Task: estimate the PET-MAD-S 1.6+D3(BJ) (machine-learned potential) result for trigonal AlGaIn2N4 in P3m1, No. 156 (+2.4% axial strain in the [0001] direction).
Answer: V/N 13.2 Å^3/atom